* carbon on oxygen's site with extra hydrogen near the interface of amorphous SiO2 on amorphous InGaZnO4, model 2, depth in a-SiO2 = 1.7 Å, relative to interface 1: HISS (remark: one site in one model; the passivant doesn't stay bonded at the defect; includes a wider rearrangement of the stack; an unsure charge correction; the same calculation in HSE06 missed its lab check) (+4/+1) charge transition level above the VBM of amorphous InGaZnO4 2.07 eV
* an O vacancy near the interface of amorphous Al2O3 on amorphous InGaZnO4, 2.0 Å into the amorphous Al2O3 from interface 1: TASK (remark: one site in one model; one charge is only metastable; the defect moves or rebonds away from this site; a lower structure may be missing; the same calculation in HSE06 missed its lab check) (+2/+1) charge transition level above the VBM of amorphous InGaZnO4 4.14 eV, (+2/0) charge transition level above the VBM of amorphous InGaZnO4 2.84 eV
* Mg on Ga's site near the interface of amorphous HfO2 on amorphous InGaZnO4, 3.1 Å into the amorphous InGaZnO4 from interface 1: TASK (remark: one site in one model; a metastable level in HSE06; the glass itself may hold the carrier; involves a charge at which the stack's own anions bond to each other; the same calculation in HSE06 missed its lab check) (+1/0) charge transition level above the VBM of amorphous InGaZnO4 0.57 eV